[DD-RSH-CAM] Cs2BaMg2S4 [C2/m]: calculated VBM–CBM gap = 4.60 eV
[SCAN] NaZn₂GaO₄ [I4̄2m], +1% equibiaxial strain in (110): calculated VBM–CBM gap = 2.02 eV
[PBEsol] CdZnGe2Sb4 [I-4]: calculated VBM–CBM gap = 0.00 eV
[HSE06] CsKPdH₂ [R3m]: calculated VBM–CBM gap = 2.62 eV